| crystal | symmetry | theory | B0 [GPa] |
|---|---|---|---|
| RbScTe₂ | P-3m1, #164 | DFT (PBEsol) | 33 |